ZnO (F-43m), +4.5% biaxial strain in the (111) plane / DFT (PBEsol) / unit-cell parameter a 4.642 Å / theoretical density 5.428 g/cm³ / average nearest-neighbor distance 1.990 Å / shortest O–neighbor distance in the first coordination shell 1.990 Å / longest O bond length in the first coordination shell 2.019 Å / (111) out-of-plane strain -3.746 %; vs experiment: unstrained ZnO (P63mc): density = 5.66 g/cm³ (300 K); unstrained ZnO (zinc-blende, F-43m): a = 4.47 Å
trigonal AuCu2In (P-3m1, no. 164) / DFT (PBEsol) / ΔE_f 0.13 eV/atom
W (Im-3m), -2% biaxial strain in the (001) plane / DFT (PBEsol) / 300 K lattice-scattering resistivity in the basal plane 4.779 μΩ cm / phonon-induced electrical resistivity in the c direction at 300 K 5.069 μΩ cm / EPC constant λ 0.307 / conduction-electron mean free path at 300 K 17.05 nm; vs experiment: unstrained W (Im-3m): resistivity = 5.5 μΩ cm (293 K), electron–phonon coupling constant = 0.26 (femtosecond pump-probe reflectivity); unstrained W (bcc, Im-3m): resistivity = 5.65 μΩ cm (293 K)
wurtzite BeO (P63mc) / HSE06@PBE / calculated smallest direct gap 9.599 eV; vs experiment: band gap = 10.6 eV
trigonal SrAs2O6 (P-31m, no. 162) / DFT (PBEsol) / average volume per atom 12.6 Å^3/atom
TaMoCS (P3m1) / r2SCAN meta-GGA / density of states within about 0.2 eV of the Fermi energy 0.424 states/eV per atom / average Fermi velocity 5.358 10⁵ m/s
hexagonal WHfC2 (P-6m2, no. 187) / optB88-vdW / average volume per atom 13.3 Å^3/atom
tetragonal RuIrGeV (P4mm, no. 99) / r2SCAN+SOC / average volume per atom 13.7 Å^3/atom